DFT results

Q: What does r²SCAN+rVV10 give for Cu3Au(111) on SiO2(0001) (quartz structure) (remark: this method failed a lab check: a work of adhesion's change between two substrates)?
A: The interfacial work of separation is 0.32 J/m^2, the effective work of adhesion min(W$_{sep}$, 2γ_metal) is 0.32 J/m^2 and the angle of contact is 143 °.

Task: estimate the r²SCAN with HSE06 band edges result for an ErAu$_2$/3C-SiC(110) stack (remark: this method failed its lab check; 4f levels left out).
Answer: barrier height Φ$_{Bn}$ 0.74 eV and barrier height Φ$_{Bp}$ 1.49 eV

Q: What does r²SCAN+rVV10 give for the ZnTe(110)/cubic CdSe(110) interface?
A: The VBO (ZnTe − CdSe) is 0.84 eV.
Experiment gives the interface of ZnTe with CdSe a valence band offset of 0.7 eV (ZnTe's edge is the higher, derived from conduction offset and gaps).

Task: estimate the r²SCAN+rVV10 result for the AlP(110)/Ge(110) interface.
Answer: VBO (AlP − Ge) -1.79 eV

Q: What does r²SCAN+rVV10 give for YTaO$_4$(001) on top of Zn$_2$PN$_3$(100)?
A: The interfacial work of separation is 1.86 J/m^2, the shortest nearest-neighbour distance across the interface is 1.93 Å and the dipole potential step across the interface is 1.27 eV.

Q: What does r²SCAN with HSE06 band edges give for an Au/AlP(110) stack (remark: this method failed a lab check: a barrier's change between two contacts on one III–V crystal; this method failed a lab check: a barrier's change between two nitrides or other such compounds on Si or Ge)?
A: The barrier height Φ$_{Bn}$ is 1.00 eV and the barrier height Φ$_{Bp}$ is 1.26 eV.

Task: estimate the r²SCAN+rVV10 result for TiAl(110) on top of KErS$_2$(0001).
Answer: shortest nearest-neighbour distance across the interface 3.62 Å and dipole potential step across the interface 2.19 eV

Q: What does r²SCAN+rVV10 give for Cu$_3$Au(100) on top of GdTaO$_4$(001)?
A: The shortest nearest-neighbour distance across the interface is 2.01 Å and the dipole potential step across the interface is 0.57 eV.